DFT results

clean W(110), reaction HfCl4 → HfCl3* + Cl* at a full inhibitor layer of hexafluoroacetylacetone (enol) (bound by Hhfac → C5HO2F6* + ½ H2; 2.0 per nm²), 1.48 nm² cell, gas at 10 Pa | transition-state theory on r2SCAN+rVV10 (remark: not checked against measurements; an unconfirmed saddle; with estimated vibrations) | lg(k_rev/s⁻¹), T = 250 °C 11.3 | log10 of the forward rate per site in s⁻¹ at 250 °C, ignoring the reverse reaction 4.1
bare TiN(100), reaction MoCl5 → MoCl4* + Cl* at a full inhibitor layer of pyrrole (bound by pyrrole → C4H4N* + ½ H2; 3.9 per nm²), less one molecule per cell,, 1.78 nm² cell, gas at 10 Pa | transition-state theory on rev-vdW-DF2//r2SCAN+rVV10 (remark: not checked against measurements; from a constrained structure, not a true saddle; the inhibitors move aside, over an unknown barrier; with estimated vibrations) | lg(k_rev/s⁻¹), T = 400 °C 9.7 | log10 of the forward rate per site in s⁻¹ at 400 °C, ignoring the reverse reaction 4.1
bare Ru(0001), reaction MoCl5 → MoCl4* + Cl* at a full inhibitor layer of aniline (bound by aniline → C6H6N* + ½ H2; 1.9 per nm²), less one molecule per cell,, 1.57 nm² cell, gas at 10 Pa | transition-state theory on rev-vdW-DF2//r2SCAN+rVV10 (remark: not checked against measurements; an unconfirmed saddle; its electronic state is in doubt; other bonds change too; with estimated vibrations) | lg(k_rev/s⁻¹), T = 400 °C 8.1
clean Cu(111), reaction C6H6N* + H2 → aniline + H* at a full inhibitor layer of aniline (bound by aniline → C6H6N* + ½ H2; 5.4 per nm²), 1.48 nm² cell, gas at 10 Pa | transition-state theory on optB88-vdW//r2SCAN+rVV10 (remark: r2SCAN+rVV10 missed its lab check on layers' densities and losses; a higher saddle may lie on the way) | lg(k_rev/s⁻¹), T = 250 °C 3.9 | log10 of the reaction probability per surface collision at 250 °C -9.1